Calculated properties

[r²SCAN] AgF6FrIn (P-1): NN In–F separation = 2.02 Å, NN Ag–F separation = 2.06 Å, NN Fr–F separation = 3.08 Å
[r²SCAN] FHoS (P4/nmm): ΔE(VB1–VB2) = 0.00 eV
[r²SCAN] AmO12P4Tl2 (I-4): electron effective mass = 1.60 mₑ
[r²SCAN] Ba6O5Pt (C2/m): formation energy per atom = -2.36 eV/atom
[r²SCAN] cesium bromate (CsBrO3) (R3m): NN Br–O separation = 1.66 Å, NN Cs–O separation = 3.23 Å
[r²SCAN+rVV10] F2O5Rb12 (C2/m): electron effective mass = 0.41 mₑ
[r²SCAN+rVV10] CaRhSr2 (Cmcm): volume-normalised absorption cross-section of a small spherical particle in water over 400–700 nm = 32 μm²/μm³, volume-normalised absorption cross-section of a small spherical particle in water over 700–1350 nm = 8.0 μm²/μm³
[r²SCAN+rVV10] In2S5Sn2 (C2/m): average net Bader charge per In atom = 1.36 e, average net Bader charge per Sn atom = 1.01 e, average net Bader charge per S atom = -0.95 e
[r²SCAN+rVV10] La6CAs2 (P21/c): average net Bader charge per La atom = 0.93 e, average net Bader charge per C atom = -1.95 e, average net Bader charge per As atom = -1.81 e
[r²SCAN+U+rVV10 shifted to the HSE06 gap] Br8CrIn3Na3 (C2/m): lowest photon energy with direct absorption coefficient α_dir ≥ 1 μm⁻¹ = 2.81 eV, computed optical absorption onset relative to Eg = 0.15 eV, lowest photon energy with direct absorption coefficient α_dir ≥ 10 μm⁻¹ = 4.71 eV, linear absorption coefficient (direct transitions, 589 nm) = 0.00 per μm, theoretical maximum power conversion efficiency of a 0.5 μm thick solar cell from direct absorption = 3.0 %
[r²SCAN+rVV10 shifted to the HSE06 gap] TlMgPO4·6H2O (Pmn21): RI (long-wavelength limit) = 1.60, high-frequency dielectric constant = 2.56, refractive index n (λ = 589 nm) = 1.62, Δn (long-wavelength limit) = 0.006, birefringence at 589 nm = 0.006, Abbe number Vd = 51
[r²SCAN+rVV10 shifted to the HSE06 gap] Cs3Y2NpTe6 (C2/m): computed optical absorption onset relative to Eg = 0.28 eV, lowest photon energy with direct absorption coefficient α_dir ≥ 10 μm⁻¹ = 3.13 eV, linear absorption coefficient (direct transitions, 589 nm) = 0.99 per μm, theoretical maximum power conversion efficiency of a 0.5 μm thick solar cell from direct absorption = 18.4 %